Simulation summary

crystal, symmetry, system, functional, remark, result
ordered Si0.5Ge0.5, "P6_3/mmc, hexagonal", -, HSE06, doubtful: it includes the strain energy of another functional's geometry, formation energy 0.5 eV atom⁻¹
aluminium(II) oxide, "Imm2, orthorhombic", -, PBEsol, -, atomic volume 15 Å³ per atom
Pt8Ta, "I4/mmm, tetragonal", -, SevenNet-0 (machine-learned potential), -, atomic volume 16 Å³ per atom
TlNa3I4, "Cmmm, orthorhombic", -, LDA, -, bulk modulus K 21 GPa
Au2V5Zr, "P-4m2, tetragonal", -, HSE06, -, formation energy 0.0 eV atom⁻¹
NiBa, "P6_3/mmc, hexagonal", -, HSE06, -, formation energy 0.1 eV atom⁻¹
ScYF6, "Fm-3m, cubic", on the lattice of YGaF6, HSE06, -, computed smallest valence-to-conduction band gap at the same k-point 9.809 eV
ordered Mg0.4Cd0.6S0.6Te0.4, "R3m, rhombohedral", -, PBEsol, -, lowest zone-centre optic mode frequency (negative when imaginary) 23.60 cm⁻¹